HSE06 hybrid DFT run on Tl2NiIrO6 (space group C2/m) finished: calculated minimum direct energy gap = 0.46 eV